Calculated properties

| Formula | Case | Functional | Remark | E(initial) − E(neutral DB) − E(H₂, gas) − E(hole at Si₀.₅Ge₀.₅ VBM) [eV] | E_saddle w.r.t. isolated dangling bond (q = 0) + H₂(g) + hole at the Si₀.₅Ge₀.₅ VB edge [eV] | Final-state energy EFS measured from the separated neutral dangling bond, gas-phase H₂ and hole at the top of the Si₀.₅Ge₀.₅ valence band [eV] |
|---|---|---|---|---|---|---|
| silicon dangling bond backed by one germanium, one oxygen and one silicon atom near the interface of HfO₂/SiO₂ on Si₀.₅Ge₀.₅(001) strained to the silicon lattice | 0.7 Å into the Si0.5Ge0.5 from interface 1, the upper (001) face of Si0.5Ge0.5 against SiO2, total charge +1, reaction: Si-H + H on an anion → bare Si + H2 | HSE | one path at one site in one model; this method missed its lab check | 0.06 | 0.32 | 0.10 |